Simulation summary

1. amorphous-phase In2O3, O atom (neighbours In at 2.12 Å (which has 6 O), In at 2.12 Å (5 O), In at 2.19 Å (5 O)), defect-free, melt-quenched sample 1, broadened by 1 eV, energy scale aligned to the experimental peak of ZnO: LAK with a full core hole on r2SCAN geometries (remark: such values missed their lab check; a learned potential made the glass) O K-edge onset energy (σ = 0.25 Mb) 531.21 eV, centroid energy of the O K-edge absorption spectrum between 528 and 548 eV 538.05 eV, O K-edge NEXAFS peak position (1st of 3) 533.2 eV, E_peak (O K-edge XAS, 2nd of 3 peaks) 537.2 eV, energy position of peak 3 of 3 in the O K-edge absorption spectrum 545.0 eV
2. amorphous In-Ga-Zn oxide (In:Ga:Zn = 5:1:3), O atom (neighbours In at 1.99 Å (which has 5 O), In at 2.04 Å (6 O), In at 2.11 Å (6 O)), defect-free, quenched sample 4, 1 eV broadening, energy scale calibrated to ZnO's measured peak: LAK with a full core hole on r2SCAN geometries (remark: such values missed their lab check; a learned potential made the glass) O K-edge onset energy (σ = 0.25 Mb) 531.24 eV, centroid energy of the O K-edge absorption spectrum between 528 and 548 eV 538.61 eV, O K-edge NEXAFS peak position (1st of 4) 533.1 eV, E_peak (O K-edge XAS, 2nd of 4 peaks) 538.0 eV, energy position of peak 3 of 4 in the O K-edge absorption spectrum 544.1 eV, position of the 4th of 4 absorption peaks at the O K edge 546.6 eV
3. amorphous In-Ga oxide (In:Ga = 3:1), O atom (neighbours Ga at 1.90 Å (which has 5 O), In at 2.10 Å (5 O), In at 2.20 Å (6 O), In at 2.32 Å (6 O)), defect-free, quenched sample 3, 1 eV broadening, energy scale calibrated to ZnO's measured peak: LAK with a full core hole on r2SCAN geometries (remark: such values missed their lab check; a learned potential made the glass) O K-edge onset energy (σ = 0.25 Mb) 532.26 eV, centroid energy of the O K-edge absorption spectrum between 528 and 548 eV 538.55 eV, O K-edge NEXAFS peak position (1st of 2) 534.5 eV, E_peak (O K-edge XAS, 2nd of 2 peaks) 537.6 eV
4. a-InGaZnO4 (low density, 4.75 g/cc), O atom (neighbours Ga at 1.86 Å (which has 4 O), Ga at 1.88 Å (4 O), In at 2.16 Å (5 O)), defect-free, melt-quenched sample 2, broadened by 1 eV, energy scale aligned to the experimental peak of ZnO: r2SCAN with half a core hole (remark: such values missed their lab check; a learned potential made the glass) O K-edge onset energy (σ = 0.25 Mb) 532.71 eV, centroid energy of the O K-edge absorption spectrum between 528 and 548 eV 538.83 eV, O K-edge NEXAFS peak position (1st of 2) 536.2 eV, E_peak (O K-edge XAS, 2nd of 2 peaks) 538.8 eV